First-principles data

| Crystal | Space group | System | Method | Calculated E_g [eV] |
|---|---|---|---|---|
| magnesium gallium fluoride MgGaF5 | #15 | - | evGW0@r²SCAN | 10.55 |
| intermetallic Sc3IrZn2 | #139 | (001) biaxial strain, ε = +2% | PBEsol | 0.00 |